According to HSE06, cristobalite-like BPO4 has a calculated smallest valence-to-conduction band separation at the same k-point of 9.76 eV. According to r²SCAN, C14 Laves phase ScTc2 [P63/mmc] has a room-temperature resistivity of 90.6 μΩ·cm. According to r2SCAN+rVV10, the (30-31) facet of AcIn3 [P6_3/mmc] has a specific surface energy of 0.92 J m⁻². At the r2SCAN+rVV10 level, CdAlSiAs3 [Cm] shows a shear modulus of 36 GPa and an elastic modulus of 93 GPa. According to r²SCAN, Ba3LaRuO6 [R-3c] has a B0 of 103 GPa. According to r²SCAN, Tl2AgAl3Si3O12 [P63] has a mean atomic volume of 14.9 A^3/atom. According to Boltzmann equation in r2SCAN, Tl2GaTi(AsO4)3 [P2_13] has a relative coherence contribution to the lattice thermal conductivity at 300 K (r2SCAN) of 70 %, a κL anisotropy (max/min) at 300 K from the r²SCAN phonon BTE of 1.00, a minimum principal component of κph(300 K) from the BTE at the r²SCAN level of 1.15 W m⁻¹ K⁻¹, an average frequency-normalised phonon broadening at 300 K at the r2SCAN level of 5.2 % and a BTE-calculated mean phonon thermal conductivity κph at 300 K using the r²SCAN functional of 1.15 W m⁻¹ K⁻¹. At the r2SCAN+rVV10 level, Rb2In2O3 [R32] shows a shear modulus of 23.4 GPa and an elastic modulus of 61.1 GPa. According to r2SCAN+U, CrV(BO3)2 [R-3] has a heat of formation of -2.60 eV per atom. According to r²SCAN, CsRh5S8 [C2/m] has a calculated VBM–CBM gap of 0.64 eV. At the r²SCAN level, Hf3TaAl2C2 [P3m1] shows a B0 of 159 GPa. According to Boltzmann equation in r2SCAN+rVV10, CuAuWTe4 [I222] (temperature: 300) has a BTE-calculated mean phonon thermal conductivity κph at 300 K using the r²SCAN functional of 2.49 W m⁻¹ K⁻¹, a minimum principal component of κph(300 K) from the BTE at the r²SCAN level of 0.98 W m⁻¹ K⁻¹, a κL anisotropy (max/min) at 300 K from the r²SCAN phonon BTE of 3.43, a mean phonon Γ/ω at 300 K (r2SCAN BTE) of 1.50 % and an off-diagonal share of the lattice thermal conductivity at 300 K from r2SCAN Boltzmann transport of 1.46 %.